## SrThPt4 (space group F-43m), face: (1 0 0)
DFT-r2SCAN results
proportion of the equilibrium crystal habit covered by {100} faces: 58 %